Computed values

DFT-PBEsol run on Pb2SnZr3O9 (P4/mmm) finished: ΔEf = -2.49 eV/atom
DFT (LDA) run on NbRu5Al4 (P4/mmm) finished: ΔEf = -0.58 eV/atom